Calculated properties

According to RPBE//rev-vdW-DF2, Si2Cl6 adsorbed on Si-terminated Mo3Si(110) precovered with 3.0 N(CH3)2 per nm² (1.35 nm² cell) (remark: the same calculation in rev-vdW-DF2 missed its lab check on clean surfaces; it binds differently on the clean surface) has a change in adsorption energy relative to the clean surface (positive = weaker binding) of -0.64 eV.
At the G0W0@ωB97X-D3(BJ)//ωB97X-D3(BJ) level, gaseous Si(NEt2)(OMe)2 (name: (diethylamido)dimethoxosilicon) (remark: not checked against measurements) shows a binding energy of occupied level 19, counted from the highest, with levels of like energy grouped of 16.4 eV, a binding energy of occupied level 20, counted from the highest, with levels of like energy grouped of 16.6 eV, a binding energy of occupied level 21, counted from the highest, with levels of like energy grouped of 17.6 eV, a binding energy of occupied level 22, counted from the highest, with levels of like energy grouped of 19.4 eV, a binding energy of occupied level 23, counted from the highest, with levels of like energy grouped of 20.8 eV and a binding energy of occupied level 24, counted from the highest, with levels of like energy grouped of 22.4 eV.
According to DD-PBE0 on HSE06 geometries, the N self-interstitial adjacent to a Sc-for-Al substitution in wurtzite AlN (charge +1, spin 1, about Cs symmetry, nucleus: Al with 4 N at 1.86 to 1.94 Å, 4.41 Å from the atom with the most spin) (remark: the isotropic part lacks core polarization) has a ²⁷Al isotropic hyperfine coupling constant of 2.96 MHz and a ²⁷Al dipolar hyperfine coupling b (A_∥ = a_iso + 2b) of 0.50 MHz.
At the LAK on r2SCAN geometries level, an O atom (bonded to 3 In and 1 Zn at 2.07 to 2.20 Å) in amorphous 3:2:1 indium-gallium-zinc oxide (pristine structure from quench run 6) (remark: such values missed their lab check; a learned potential made the glass) shows a ¹⁷O quadrupolar coupling constant C_Q of 1.98 MHz.
At the PBEsol on r2SCAN geometries level, an added La atom in a-CaMgSi2O6 (E_F at midgap) (remark: not checked against measurements; a learned potential made the glass) shows a lowest-energy charge state of 3 e.
At the LDA level, CaHfO3 in its perovskite form (film with 0% equibiaxial strain in the (001) plane, P21/m symmetry, axes a_pc ≤ b_pc, monodomain, cell fully clamped, 0 K) (remark: not checked against measurements; functionals give different space groups) shows a static k-value in the a direction of 39.3 and a static permittivity in the b direction of 23.6.
According to r²SCAN, an In atom (with a share of the trapped electrons; neighbours O at 2.20, 2.20, 2.25, 2.29 and 2.37 Å; nearest metal In at 2.78 Å; 3.38 Å from the defect) at interstitial H (charge -1; as a hydroxyl; nearest metals In at 2.4 Å, Ga at 2.5 Å, In at 2.8 Å, In at 2.8 Å and In at 3.2 Å) in amorphous 2:1:1 indium-gallium-zinc oxide (remark: a learned potential made the glass; it may ionize in a larger cell; metals trap two of the electrons, and in HSE06 such forms are almost never as stable as charge +1; includes a lasting rearrangement of the glass) has a Δn_s in the atomic sphere relative to the same atom without the defect of 0.11.
At the HSE06-D3(BJ)//r2SCAN+rVV10 level, the ligand transfer F* + AlCl(CH3)2 → CH3* + AlFCl(CH3), which hands CH3 to the added Zn atom (originally bonded to 5 F) on ZnF2(110) with one added ZnF2 unit (surface unit cell of 1.65 nm²) (remark: not checked against measurements; a surface atom is also pulled from its site) shows a reaction energy from the deepest bound state found to the separated products of 2.62 eV.
At the PBEsol ΔSCF on HSE06 geometries level, an N atom (bonded to 2 Si at 1.62 to 1.69 Å with an angle of 117°; 2.4 Å from the defect's centre; 3.9 Å into the amorphous Si3N4 from the interface at the N face (000-1) of Al0.25Ga0.75N) at interstitial H (charge -1; 5.4 Å into the amorphous Si3N4 from the interface at the N face (000-1) of Al0.25Ga0.75N) in a stack of Si3N4 on the polar faces of Al0.25Ga0.75N (remark: atoms' shifts narrowly missed their lab check; one small model of the interface; includes a wider rearrangement of the stack; includes this model's interface dipole) shows a N 1s XPS chemical shift relative to the average binding energy inside defect-free Al0.25Ga0.75N of -2.42 eV, a N 1s binding energy shift due to initial-state effects, relative to the line averaged over the Al0.25Ga0.75N interior before the defect is introduced of -2.81 eV and a contribution of final-state effects to the nitrogen 1s XPS peak shift from the mean position inside the Al0.25Ga0.75N without the defect of 0.39 eV.
At the r2SCAN+rVV10//rev-vdW-DF2 level, the reaction Al(CH3)3* → Al(CH3)2* + CH3* on Al-terminated Al3Ti(110) precovered with 3.6 N(CH3)2 per nm² (1.4 nm² surface supercell) (remark: this method puts whole depositions too far uphill; an adsorbed state may be short-lived; it may split as it lands; the layer rearranges into a higher form than its reference, and a lower one may exist) shows a ΔE of reaction with adsorbates at infinite separation of -0.26 eV.
At the r2SCAN-D4/SMD//B3LYP-D4 level, the aqueous cleavage of the Ge-Ge bond of GeH(OH)2-GeH3 (a cluster model of germanium) by acid hydrolysis with H3O⁺ (3 further explicit waters, etchant at 1 mol/L, direct path with no adduct) (remark: this method missed its lab check; the change with temperature is unreliable; probably too high, as the hydronium must stay beside the bond; ωB97M-V's barriers for Ge and SiGe are far above those from measured etch rates) shows a log10 of the per-bond transition state theory rate in s⁻¹ at 80 °C in 1 M etchant of -15.8 and a log10 of the per-bond transition state theory rate in s⁻¹ at 160 °C in 1 M etchant of -12.6.
At the RPBE level, Mg transport along the Σ7 symmetric tilt grain boundary of fcc Al (boundary plane (321), tilt axis [-111]) (remark: the same calculation in r2SCAN missed its lab check) shows an E_a along [-111], with any defect formation energy included of 1.09 eV and an E_a along [1-45], with any defect formation energy included of 1.09 eV.
According to DD-r2SCAN, a Fe-for-Zn substitution in cubic ZnTe (total spin moment of 4 μB in the 0 charge state and 3 μB in the -1 charge state) (remark: such barriers missed their lab check, and real ones can be far lower) has a ΔE_b for electron capture, q = 0 (classical, from potential energy curves along the configuration coordinate) of 0.47 eV and an activation barrier for capture of an electron at charge 0, Marcus model of 0.45 eV.
At the HISS level, a Zr-for-Hf substitution adjacent to a Zr-for-Hf substitution in monoclinic HfO2 (total spin moment of 0 μB in the 0 charge state and 1 μB in the -1 charge state) (remark: the host also self-traps holes; such values missed their lab check) shows an emission linewidth at 0 K for hole capture by the -1 charge state of 0.55 eV.
At the rev-vdW-DF2 level, Al(CH3CH(CH2)CH3)3 adsorbed on Al-terminated RuAl(100) precovered with 11.2 F per nm² (1.61 nm² cell) (remark: the surface itself rearranges; an adsorbed state may be short-lived; only a state on top of the layer, and a chemisorbed one may have been missed; the search may have missed a lower arrangement of the layer) shows a longest intra-adsorbate Al-C bond length of 2.22 Å and a longest intra-adsorbate C-C bond length of 1.56 Å.
At the transition-state theory on HSE06-D3(BJ)//r2SCAN+rVV10 level, the reaction O-H* + O-AlMeCl* → (O)2AlCl* + CH4 (later ligand exchange; following O-H* + AlMe2Cl → O-AlMeCl* + CH4; the grafted Al is bonded to one O and one OH of the surface) on hexagonal La2O3(0001) hydroxylated to 10.0 OH/nm² (surface cell area 1.20 nm²) (remark: r2SCAN+rVV10 missed its lab check on barriers) shows a decadic logarithm of the kinetic constant for passing over the barrier, k in s⁻¹, at 100 °C of -11.6, a decadic logarithm of the kinetic constant for passing over the barrier, k in s⁻¹, at 200 °C of -6.4, a decadic logarithm of the kinetic constant for passing over the barrier, k in s⁻¹, at 300 °C of -3.0 and a decadic logarithm of the kinetic constant for passing over the barrier, k in s⁻¹, at 400 °C of -0.7.
At the RPBE//rev-vdW-DF2 level, atomic O adsorbed on Ru/Si-terminated CsCl-type RuSi(110) precovered with 10.3 O per nm² (0.97 nm² surface supercell) (remark: the same calculation in rev-vdW-DF2 missed its lab check on clean surfaces; the surface itself rearranges; the layer rearranges into a lower form than its reference; may include a further rebuilding of the surface) shows an E_form using H2O gas and H2 gas as references of -0.04 eV and a change in adsorption energy relative to the clean surface (positive = weaker binding) of -0.30 eV.
According to RPBE on rescaled r2SCAN geometries, interstitial N paired with F sitting off-centre in the Ru vacancy in Ru (P6_3/mmc) (supercell: 96 sites, separation: 2.47 Å, shared host neighbors: none, Ru neighbors: 3 for F, 5 for N) (remark: not checked against measurements; may include binding to the vacancy beside F; the interaction reaches far, so further shells and periodic images may matter) has a binding energy E_b (positive values indicate an attractive interaction) of 1.119 eV.
At the HSE06 level, a Tc-for-Ge substitution in rutile GeO2 (P4_2/mnm) (charge +1, spin 1, about C2h symmetry, nucleus: Ge with 6 O at 1.87 to 1.95 Å, 3.48 Å from the atom with the most spin, mean of 2 alike) (remark: the ground state is unsure; the isotropic part lacks core polarization) shows a smallest-magnitude principal value of the ⁷³Ge hyperfine tensor of -2.23 MHz, an intermediate-magnitude principal value of the ⁷³Ge hyperfine tensor of -2.26 MHz and a principal ⁷³Ge HFCC of greatest magnitude of -2.85 MHz.
According to r2SCAN+rVV10, the reaction PH2C(CH3)3(g) → PHC(CH3)3* + H* (dissociative adsorption; PHC(CH3)3 goes to the Al atom and H to the Sb atom) at two bonded surface atoms (bare Al and bare Sb) on AlSb(110) surface without adsorbates (surface cell area 1.61 nm²) has a r(P-Al), bond formed, in the product geometry of 2.35 Å and a r(H-Sb), bond formed, in the product geometry of 1.70 Å.
According to PBEsol ΔSCF on r2SCAN+rVV10 geometries, an O atom (in C2H7O3Sn; bonded to C and Sn, and to Zn of the surface) of the adsorbed product of the step O-Sn(OMe)3* + H2O → O-Sn(OH)(OMe)2* + MeOH (earlier: Sn(OMe)4 monomer binds at O-H and loses OMe as MeOH) on hydroxyl-covered wurtzite-type ZnO(0001) bearing 5.6 bridge-bonded OH groups per square nanometer (coverage 0.92 × 10¹⁴ cm⁻²) (remark: not checked against measurements; the slab has an unscreened polarization field; the product may have lower forms) has a core-level O 1s binding-energy shift (relative to O bonded to C and Sn in gaseous Sn(OMe)4) of -2.52 eV.
According to LAK on r2SCAN geometries, the 36 Zn atoms in amorphous In-Ga-Zn oxide (In:Ga:Zn = 5:1:6) (defect-free, quenched sample 7) (remark: such values missed their lab check; a learned potential made the glass) has a mean absolute ⁶⁷Zn NQCC (C_Q) over all Zn nuclei of 20.9 MHz, an average absolute nuclear quadrupole coupling constant (C_Q) of ⁶⁷Zn for the 27 sites with 4-fold oxygen coordination of 21.6 MHz and an average absolute nuclear quadrupole coupling constant (C_Q) of ⁶⁷Zn for the 8 sites with 5-fold oxygen coordination of 18.7 MHz.
According to r²SCAN, an O atom (bonded to 2 In and 1 Ga; 3.15 Å from the defect) at an O vacancy holding one H (charge +1; as H on metal; the missing O was bonded to 4 In; nearest metals In at 2.1 Å, In at 2.3 Å, In at 2.5 Å, In at 2.6 Å and Ga at 3.3 Å) in amorphous 4:1:1 indium-gallium-zinc oxide (remark: not checked against measurements; a learned potential made the glass; without the cell's charged background, about 0.2 eV higher per unit of positive charge; with the core hole its sign may differ) has an O 1s BE shift (initial state only) vs. mean O BE of the defect-free film of 0.56 eV and a defect-induced initial-state shift in the O 1s binding energy of the same atom of 0.21 eV.
At the r2SCAN on r2SCAN+rVV10 geometries level, one Ne atom in glassy Sc2O3 (at one cell's bottleneck, in a ring of 4 Sc and 4 O atoms, centred 1.54 Å from the nearest atom of the undisturbed glass, closest contact Ne to Sc 2.23 Å) (remark: not checked against measurements; a learned potential made the glass; bonds of the glass change) shows an E_a for permeation (highest transition state on the easiest route through the glass vs. the free gas) of 2.54 eV and an overall diffusion barrier along the optimal minimum-energy path (MEP) through the glass, referenced to the lowest-energy site of 2.05 eV.